Calculated properties

At the WC level, a (111)-oriented face-centered cubic Pd surface (d_slab = 17.9 Å) shows an electronic density of states near the Fermi level (within about 0.2 eV) of 2.130 states/eV per atom.
According to PBEsol, CdPb3S2Se2 (I4/mmm) has a cell volume per atom of 25.6 A^3/atom.